Computed values

PbI2Cl2 in No. 15 | r²SCAN+rVV10 (remark: the crystal is unstable) | energy to give off solid I -0.81 eV per I atom